{"compound": "S diffusion along the coincidence interface of Ir(111) with two sheets of graphene", "system": "matched at 13:16 surface cells, rotated by 13.9°, graphene strained by -0.5% and -0.5%", "method": "RPBE+D4", "remark": "the same calculation in r2SCAN missed its lab check; an idealized interface", "S interstitial(cy) migration barrier along [-101] [eV]": 0.85, "S interstitial(cy) migration barrier along [1-21] [eV]": 0.85}